DFT results

At the r2SCANh level, KNaMg₂Bi₂ (P4mm) shows a calculated direct gap Eg,dir of 1.106 eV.
According to LDA, SrNiP (P6̄m2) (on the lattice of SrPtP) has a calculated E_gap of 0.00 eV.
At the MACE-MPA-0 (machine-learned potential) level, ZrMoN (P4/nmm) shows a volume per atom of 13.6 Å3/atom.
According to PBEsol, ZnSnSb₂ (I4̄2d) (+0.75% biaxial strain in the (110) plane) has a volume per atom of 31.3 Å3/atom.
According to PBEsol, Ti₄TaV₃C₄ (R3m) has a volume per atom of 12.1 Å3/atom.
According to rVV10, ZrTe (P4/nmm) (remark: without LO-TO splitting) has a highest phonon wavenumber at q = 0 (without LO–TO splitting) of 190 cm⁻¹.
At the HSE06 level, Fe2PtPd (Cmmm) shows a calculated E_gap of 0.00 eV.
According to MACE-MPA-0+D3(BJ) (machine-learned potential), BeZn₅S₄Se₂ (P3m1) has a lowest q = 0 optical phonon frequency ν_opt (minus sign if imaginary) of 39.18 cm⁻¹.
At the r2SCAN level, Ag₂HgSnS₄ (I4̄2m) (+0.5% uniaxial strain along [001]) shows an average transverse strain of -0.217 %.
According to r2SCAN+D3(BJ), TaReS₃Te (P3m1) has a N(E) within ~0.2 eV of EF of 0.707 states/eV per atom.
According to PBEsol, MgAg₂SiSe₄ (Pmn2₁) has a bulk modulus B of 51 GPa.
According to r2SCAN, MgZn8 (I4/mmm) has a volume per atom of 14.9 Å3/atom.
According to DD-PBE0, Al2BNP2 (Cm) has a calculated E_gap of 1.01 eV.
At the r2SCAN level, YRhPb (P4/nmm) shows a volume per atom of 23.2 Å3/atom.
At the PBEsol level, Zr₆Ta₃Ir₂Rh (Cmmm) (+2.25% biaxial strain in the (100) plane) shows a volume per atom of 18.8 Å3/atom.
At the M06-SX level, RbSrCO₃F (P6̄m2) (+1% biaxial strain in the (10-10) plane) shows a calculated E_gap of 6.13 eV.